{"formula": "Sc3AsS", "sg": "Pnma", "xc": "DFT (r2SCAN)", "size of the S NMR quadrupolar coupling C_Q [MHz]": 4.36, "highest S NQR frequency [MHz]": 2.18}
{"formula": "shandite-type In2Ni3S2", "xc": "DFT (r2SCAN)", "size of the S NMR quadrupolar coupling C_Q [MHz]": 4.78, "highest S NQR frequency [MHz]": 2.39}
{"formula": "Al3CoMg", "sg": "Pnma", "xc": "DFT (r2SCAN)", "size of the Co NMR quadrupolar coupling C_Q [MHz]": 17.6, "highest Co NQR frequency [MHz]": 3.41}
{"formula": "RuCoSr2O6", "sg": "C2/m", "xc": "r²SCAN+U", "size of the Co NMR quadrupolar coupling C_Q [MHz]": 121, "highest Co NQR frequency [MHz]": 26.0, "ruthenium electric field gradient (V_zz) [×10²¹ V/m²]": 4.90, "EFG asymmetry parameter η at the Ru site": 0.30, "size of the Ru NMR quadrupolar coupling C_Q [MHz]": 54.5, "highest Ru NQR frequency [MHz]": 16.1}
{"formula": "Au2PdMg", "sg": "P4/mmm", "xc": "DFT (r2SCAN)", "size of the Pd NMR quadrupolar coupling C_Q [MHz]": 77.1, "highest Pd NQR frequency [MHz]": 23.1}
{"formula": "Nb2Bi2SrO9", "sg": "Cmc2_1", "xc": "DFT (r2SCAN)", "size of the Bi NMR quadrupolar coupling C_Q [MHz]": 493, "highest Bi NQR frequency [MHz]": 80.8, "niobium electric field gradient (V_zz) [×10²¹ V/m²]": -6.01, "EFG asymmetry parameter η at the Nb site": 0.89, "size of the Nb NMR quadrupolar coupling C_Q [MHz]": 46.5, "highest Nb NQR frequency [MHz]": 7.23}
{"formula": "TaZrBiO6", "sg": "P-31c", "xc": "DFT (r2SCAN)", "size of the Zr NMR quadrupolar coupling C_Q [MHz]": 25.7, "highest Zr NQR frequency [MHz]": 7.71, "tantalum electric field gradient (V_zz) [×10²¹ V/m²]": 8.40, "EFG asymmetry parameter η at the Ta site": 0.00, "size of the Ta NMR quadrupolar coupling C_Q [MHz]": 644, "highest Ta NQR frequency [MHz]": 138}
{"formula": "Co2Mg2Ge", "sg": "P4/mbm", "xc": "DFT (r2SCAN)", "size of the Co NMR quadrupolar coupling C_Q [MHz]": 60.4, "highest Co NQR frequency [MHz]": 12.3, "germanium electric field gradient (V_zz) [×10²¹ V/m²]": 13.9, "EFG asymmetry parameter η at the Ge site": 0.00, "size of the Ge NMR quadrupolar coupling C_Q [MHz]": 65.7, "highest Ge NQR frequency [MHz]": 11.0}
{"formula": "InAsS3", "sg": "Cmc2_1", "xc": "r²SCAN+rVV10", "size of the As NMR quadrupolar coupling C_Q [MHz]": 58.8, "highest As NQR frequency [MHz]": 30.0}
{"formula": "Cr2Cu2O7", "sg": "C2/c", "xc": "r²SCAN+U", "size of the Cr NMR quadrupolar coupling C_Q [MHz]": 20.3, "highest Cr NQR frequency [MHz]": 10.3}
{"formula": "Al3Zn4MgBa2", "sg": "P-4m2", "xc": "DFT (r2SCAN)", "size of the Mg NMR quadrupolar coupling C_Q [MHz]": 3.18, "highest Mg NQR frequency [MHz]": 0.953}
{"formula": "RuMgLa2Sr2O8", "sg": "P4/mmm", "xc": "DFT (r2SCAN)", "size of the La NMR quadrupolar coupling C_Q [MHz]": 30.8, "highest La NQR frequency [MHz]": 6.61, "magnesium electric field gradient (V_zz) [×10²¹ V/m²]": 2.96, "EFG asymmetry parameter η at the Mg site": 0.11, "size of the Mg NMR quadrupolar coupling C_Q [MHz]": 14.2, "highest Mg NQR frequency [MHz]": 4.26}
{"formula": "Ag(C8H6ON4S)(PF6)", "sg": "Cm", "xc": "r²SCAN+rVV10", "size of the O NMR quadrupolar coupling C_Q [MHz]": 9.92, "highest O NQR frequency [MHz]": 2.97, "sulfur electric field gradient (V_zz) [×10²¹ V/m²]": -18.4, "EFG asymmetry parameter η at the S site": 0.29, "size of the S NMR quadrupolar coupling C_Q [MHz]": 30.9, "highest S NQR frequency [MHz]": 15.7}
{"formula": "AlFeLa2O6", "sg": "R-3", "xc": "r²SCAN+U", "size of the O NMR quadrupolar coupling C_Q [MHz]": 1.59, "highest O NQR frequency [MHz]": 0.459}
{"formula": "Rb2TiI4Br2", "sg": "C2/m", "xc": "r²SCAN+rVV10", "size of the Ti NMR quadrupolar coupling C_Q [MHz]": 18.0, "highest Ti NQR frequency [MHz]": 3.85, "iodine electric field gradient (V_zz) [×10²¹ V/m²]": 31.4, "EFG asymmetry parameter η at the I site": 0.25, "size of the I NMR quadrupolar coupling C_Q [MHz]": 522, "highest I NQR frequency [MHz]": 155}
{"formula": "ordered Y2CTe0.5S0.5", "sg": "P-6m2", "xc": "DFT (r2SCAN)", "size of the S NMR quadrupolar coupling C_Q [MHz]": 1.68, "highest S NQR frequency [MHz]": 0.842}
{"formula": "GaTaO4", "sg": "C2/m", "xc": "DFT (r2SCAN)", "size of the Ta NMR quadrupolar coupling C_Q [MHz]": 549, "highest Ta NQR frequency [MHz]": 107}
{"formula": "InCo2NaF8", "sg": "Cmmm", "xc": "r²SCAN+U", "size of the Co NMR quadrupolar coupling C_Q [MHz]": 95.6, "highest Co NQR frequency [MHz]": 20.5, "indium electric field gradient (V_zz) [×10²¹ V/m²]": 5.03, "EFG asymmetry parameter η at the In site": 0.39, "size of the In NMR quadrupolar coupling C_Q [MHz]": 93.9, "highest In NQR frequency [MHz]": 15.5}
{"formula": "RuV2N", "sg": "R3m", "xc": "DFT (r2SCAN)", "size of the N NMR quadrupolar coupling C_Q [MHz]": 0.228, "highest N NQR frequency [MHz]": 0.171}
{"formula": "BeNa2B2O5", "sg": "C2/c", "xc": "DFT (r2SCAN)", "size of the Be NMR quadrupolar coupling C_Q [MHz]": 0.137, "highest Be NQR frequency [MHz]": 0.079, "boron electric field gradient (V_zz) [×10²¹ V/m²]": 2.67, "EFG asymmetry parameter η at the B site": 0.40, "size of the B NMR quadrupolar coupling C_Q [MHz]": 2.62, "highest B NQR frequency [MHz]": 1.34}
{"formula": "BaAu10In2", "sg": "Fmmm", "xc": "DFT (r2SCAN)", "size of the In NMR quadrupolar coupling C_Q [MHz]": 19.1, "highest In NQR frequency [MHz]": 3.13}
{"formula": "Ru3TaZr2", "sg": "Cmmm", "xc": "DFT (r2SCAN)", "size of the Ta NMR quadrupolar coupling C_Q [MHz]": 227, "highest Ta NQR frequency [MHz]": 44.5}
{"formula": "ordered MgIn0.5Al0.5", "sg": "P4/mmm", "xc": "DFT (r2SCAN)", "size of the In NMR quadrupolar coupling C_Q [MHz]": 54.8, "highest In NQR frequency [MHz]": 9.13, "aluminum electric field gradient (V_zz) [×10²¹ V/m²]": -0.74, "EFG asymmetry parameter η at the Al site": 0.00, "size of the Al NMR quadrupolar coupling C_Q [MHz]": 2.63, "highest Al NQR frequency [MHz]": 0.789}
{"formula": "ordered Na0.5Li0.5PbBr3", "sg": "R3", "xc": "r²SCAN+rVV10", "size of the Li NMR quadrupolar coupling C_Q [MHz]": 0.0095, "highest Li NQR frequency [MHz]": 0.0048}